First-principles data

With MGGAC, we obtain for the (110) surface of Ti2TaGe (space group P4/mmm) (11.7 Å film) a calculated E_gap of 0.0 eV.
Calculations on W substituting for Si in fluorite-type CoSi2 (space group Fm-3m) (1 in 16) with r2SCAN meta-GGA yield a density of states within about 0.4 eV of the Fermi energy of 0.336 states/eV per atom.
Calculations on C_N (site 2 of 4) in Sc6AlN7 (space group I4/mmm) (doped with 7.14% carbon) with r2SCAN meta-GGA (remark: doubtful: the cells may differ in a second way, such as a distortion that only some of them made, so their differences needn't come from the stated change) yield an a of 3.173 Å, a lattice parameter c of 31.01 Å, an average nearest-neighbor distance at the 6-coordinate dopant site of 2.265 Å and a per-atom volume change ΔV/V0 of 1.286 %.
Calculations on the (100) surface of MgLa2Y (space group C2/m) (10.5 Å film) with MACE-MPA-0 (machine-learned potential) yield a surface energy per unit area of 0.7 J/m².
Calculations on a neutral Rh-on-Au antisite (next to 2 Au and 6 Bi) in RhAu2Bi4 (space group C2/m) (28-atom cell) with BEEF-vdW yield a density of states within about 0.4 eV of the Fermi energy of 0.495 states/eV per atom.
With HSE12s, we obtain for Vac_V (q = 0) (site 1 of 2) in TiV5Sb2 (space group P-4m2) (32-atom supercell) a density of states within about 0.4 eV of the Fermi energy of 0.551 states/eV per atom.
Calculations on Ag7Cu2 (space group R-3) with r2SCAN meta-GGA yield an a of 4.938 Å, a lattice parameter c of 20.57 Å, a ρ_calc of 10.12 g/cm3, a mean nearest-neighbour (NN) spacing of 2.760 Å and a shortest nearest-neighbor distance of 2.757 Å.
Calculations on Si_Ga (site 4 of 5) in Ga5Al3N5P3 (space group P3m1) (1 out of 15) with r2SCAN+SOC yield a ΔE_sub of 0.3 eV.
With r2SCAN meta-GGA, we obtain for Ge_Pb (q = 0) in Li2PbGeS3Se (space group Cm) (32-atom supercell) an average outward relaxation of the first-neighbor shell around the defect of -0.026 Å and a maximum host-atom displacement of 0.404 Å.
Calculations on MgFeF4 (001) (space group C2/c) (3.6 Å thick layer) with r2SCAN meta-GGA yield an ionization energy of 5.5 eV.
With r2SCAN meta-GGA, we obtain for Sn_Si in HfGe2Si3N8 (space group R-3m) (1 out of 6) (remark: doubtful: two programs disagree under PBEsol) a ΔE_sub of 3.7 eV.
Calculations on Bi_In in rock salt InN (1 out of 16) with AM05 yield a ΔE_sub of 1.3 eV.